Calculated properties

At the r²SCAN+U level, TlBa2FeO5 (space group C2/c) shows a volumetric mass density of 6.75 g cm⁻³ and an energy relative to competing phases of -7 meV per atom.
At the DFT-r2SCAN level, CuSn2Sb3 (space group Cc) shows a volumetric mass density of 5.81 g cm⁻³, an energy relative to competing phases of 19 meV per atom, a crystal binding energy relative to isolated atoms of 3.00 eV atom⁻¹ and an electronic density of states at the Fermi level N(E_F) of 0.05 per eV per atom.
At the r²SCAN+rVV10 level, aluminium selenide (Al2Se3) (space group Cc) shows a volumetric mass density of 3.90 g cm⁻³ and a crystal binding energy relative to isolated atoms of 4.11 eV atom⁻¹. Experimentally, it has a density of 3.91 g/cm³ (monoclinic). Experimentally, Al2Se3 (phase not stated) has a cohesive energy of 3.93 eV per atom (heats of formation).
At the DFT-r2SCAN level, MoAlSi (space group I4mm) shows a volumetric mass density of 5.86 g cm⁻³, an energy relative to competing phases of 108 meV per atom, a crystal binding energy relative to isolated atoms of 4.94 eV atom⁻¹ and an electronic density of states at the Fermi level N(E_F) of 0.68 per eV per atom.
At the DFT-r2SCAN level, SiPN3 (space group Cc) shows a volumetric mass density of 2.99 g cm⁻³, an energy relative to competing phases of 8 meV per atom and a crystal binding energy relative to isolated atoms of 5.30 eV atom⁻¹.
At the DFT-r2SCAN level, Pt7Li (space group Fm-3m) shows a volumetric mass density of 19.25 g cm⁻³, an energy relative to competing phases of -37 meV per atom, a crystal binding energy relative to isolated atoms of 5.44 eV atom⁻¹ and an electronic density of states at the Fermi level N(E_F) of 1.09 per eV per atom.
According to DFT-r2SCAN, ZnCuMg (space group Imma) has a volumetric mass density of 5.71 g cm⁻³, an energy relative to competing phases of -19 meV per atom, a crystal binding energy relative to isolated atoms of 2.57 eV atom⁻¹ and an electronic density of states at the Fermi level N(E_F) of 0.23 per eV per atom.
According to r²SCAN+rVV10, Zn3TeSe2 (space group Cc) has a volumetric mass density of 5.50 g cm⁻³, an energy relative to competing phases of 14 meV per atom and a crystal binding energy relative to isolated atoms of 2.88 eV atom⁻¹.
At the DFT-r2SCAN level, In2Ba3O6 (space group I4/mmm) shows a volumetric mass density of 6.41 g cm⁻³, an energy relative to competing phases of -16 meV per atom and a crystal binding energy relative to isolated atoms of 4.95 eV atom⁻¹.
According to r²SCAN+rVV10, PbTe2 (space group I4/mcm) has a volumetric mass density of 7.75 g cm⁻³, an energy relative to competing phases of 50 meV per atom, a crystal binding energy relative to isolated atoms of 2.98 eV atom⁻¹ and an electronic density of states at the Fermi level N(E_F) of 0.05 per eV per atom.
According to r²SCAN+D4, Ta4SeS (space group P4mm) has a volumetric mass density of 12.78 g cm⁻³, an energy relative to competing phases of 33 meV per atom and an electronic density of states at the Fermi level N(E_F) of 0.59 per eV per atom.
At the rev-vdW-DF2 level, arsenopyrite-type FeSbS shows a volumetric mass density of 7.03 g cm⁻³ and an energy relative to competing phases of -67 meV per atom. In experiments on it, the density is 6.978 g/cm³ (gudmundite, 298 K, X-ray diffraction).
At the DFT-r2SCAN level, Co7Mn2Tb3 (space group R-3m) shows a volumetric mass density of 9.15 g cm⁻³, an energy relative to competing phases of 34 meV per atom and an electronic density of states at the Fermi level N(E_F) of 0.58 per eV per atom.
At the r²SCAN+rVV10 level, HfTeO5 (space group C2/c) shows a volumetric mass density of 7.38 g cm⁻³, an energy relative to competing phases of -11 meV per atom and a crystal binding energy relative to isolated atoms of 5.60 eV atom⁻¹.
According to r²SCAN+rVV10, LiBS3 (space group Pnma) has a volumetric mass density of 2.40 g cm⁻³, an energy relative to competing phases of 30 meV per atom and a crystal binding energy relative to isolated atoms of 4.16 eV atom⁻¹.
According to DFT-r2SCAN, IrCaF6 (space group R-3) has a volumetric mass density of 4.81 g cm⁻³, an energy relative to competing phases of -63 meV per atom and a crystal binding energy relative to isolated atoms of 4.43 eV atom⁻¹.